First-principles data

At the transition-state theory on r²SCAN+rVV10 level, the reaction RuCpEt(CO)2 → Ru(C5H5)Et(CO)* + CO (RuCpEt(CO)2 = dicarbonyl(cyclopentadienyl)(ethyl)ruthenium) at a full inhibitor layer of acetylacetone (enol) (bound by Hacac + NH2* → C5H7O2* + NH3; 3.4 per nm²) on NH2/NH-terminated amorphous Si3N4 (4.3 NH2/nm², 4.3 NH/nm²) (1.16 nm² surface unit cell, gas-phase pressure of 10 Pa) (remark: not checked against measurements; a structure isn't fully relaxed; from a constrained structure, not a true saddle; its edge-sharing tetrahedra may be unusually reactive; one patch of a glass that a learned potential made; the slab has a lower form; with estimated vibrations) shows a log10 of the prefactor of the reaction from the adsorbed state in s⁻¹ at 250 °C of 13.5 and a log10 of the first-order rate constant for reaction of the adsorbed species, in s⁻¹, at 250 °C of -59.0.
According to transition-state theory on r²SCAN+rVV10, the reaction [C5H14NSi]* + SiH(NMe2)3 → NMe2* + [C5H14NSi]SiH(NMe2)2* (SiH(NMe2)3 = tris(dimethylamino)silane) at a full inhibitor layer of (dimethylamino)trimethylsilane (bound by SiMe3(NMe2) → SiC5H14N* + ½ H2; 2.0 per nm²) on W(110) (clean surface) (1.48 nm² surface unit cell, gas-phase pressure of 10 Pa) (remark: not checked against measurements; from a constrained structure, not a true saddle; with estimated vibrations) has a log10 of the prefactor of the reaction from the adsorbed state in s⁻¹ at 250 °C of 10.3 and a log10 of the first-order rate constant for reaction of the adsorbed species, in s⁻¹, at 250 °C of -29.4.